Q: What does r²SCAN give for monoclinic Zn2Mg3As4 (C2/m)?
A: The volume-normalized absorption cross section of a small nanosphere in water (400–700 nm) is 4.1 μm²/μm³ and the volume-normalized absorption cross section of a small nanosphere in water (700–1350 nm) is 1.9 μm²/μm³.